DFT results

LaAgPb2 [P4/nmm], in the LaAgSb2 lattice
functional: DFT-r2SCAN
calculated energy gap: 0.0 eV